DFT results

## interface between Ta3Y and Al2O3
r2SCAN meta-GGA results
remark: a learned potential made the glass
vacuum work function of the separated metal slab: 2.873 eV
unrelaxed interfacial separation energy per unit area: 2.932 J m⁻²

## interface between Ti3Ni and ZrO2
r2SCAN meta-GGA results
remark: a learned potential made the glass
vacuum work function of the separated metal slab: 3.616 eV
unrelaxed interfacial separation energy per unit area: 4.443 J m⁻²